GLLB-SC predicts that Ge5Si3 (space group No. 8) has a calculated direct gap E_g,dir of 0.547 eV.
rev-vdW-DF2 gives CdPbO2 (space group No. 99) (1.5 GPa) (remark: doubtful) a harmonic mean of the directional hole effective masses of 0.647 m_e.
HSE06 hybrid DFT gives BiAlO3 (space group No. 148) (4.5 GPa) a calculated band gap E_g of 3.79 eV.
GFN1-xTB (tight binding) predicts that Ge5C3 (space group No. 156) (remark: without LO-TO splitting) has an ω_max(Γ) of 917 cm⁻¹.
PET-OMat-S (machine-learned potential) predicts that NaBiGe2P4 (space group No. 82) has a lowest zone-center optical phonon frequency (negative if imaginary) of 74.60 cm⁻¹.
DFT (PBE) gives cubic lead(II) zirconate a lowest zone-center optical phonon frequency (negative if imaginary) of -123.8 cm⁻¹, a direction-averaged optical dielectric constant of 6.829, a directionally averaged long-wavelength refractive index of 2.613 and a linear birefringence (e-ray index minus o-ray index) of 0.000. In experiments on PbZrO3 (Pbam), the electronic permittivity is 4.8 and the refractive index is 2.2 (at 589 nm, greatest principal value).
vdW-DF-cx gives SrLaGaO4 (strontium lanthanum gallate) (space group No. 107) (under biaxial strain of +1.5% in the (110) plane) a conduction-band effective mass of 0.77 m_e.
DFT (PBEsol) gives CoNi3Si8 (space group No. 65) (uniaxial strain ε = +1.6% along [010]) a maximum first-shell bond length around nickel of 2.342 angstrom and an average lateral strain of -0.566 %.
PBEsol0 predicts that In2GaAl3P6 (space group No. 156) has a calculated band gap E_g of 2.58 eV.
HSE06@PBE predicts that Y3AlO6 (space group No. 146) (uniaxial strain ε = -2.4% along [11-20]) has a calculated direct gap E_g,dir of 6.617 eV.
DFT (PBEsol) gives BaCaGa4O8 (space group No. 44) a maximum first-shell bond length around gallium of 1.852 angstrom.
DFT (PBE) gives HfSi3C2Ge2 (space group No. 156) (remark: doubtful: it includes the strain energy of another functional's geometry) a formation enthalpy of 0.17 eV atom⁻¹.
PET-MAD-S 1.6 (machine-learned potential) predicts that Al5P2As2Sb (space group Imm2) has a Debye temperature from elastic wave velocities of 397.1 K.
DFT (PBE) gives Mn11Fe12C6 (space group No. 225) a mean atomic volume of 9.6 Å3/atom.
DFT (PBEsol) predicts that CdTiO3 (space group R32) has a calculated band gap E_g of 1.87 eV. Experimentally, CdTiO3 (phase not stated) has a band gap of 2.8 eV.
optB86b-vdW predicts that NbWSSe3 (space group No. 156) ((0001)-plane biaxial strain: +3%, cell clamped out of plane) has a near-Fermi-level density of states (DOS, window half-width ≈ 0.2 eV) of 0.513 states/eV per atom.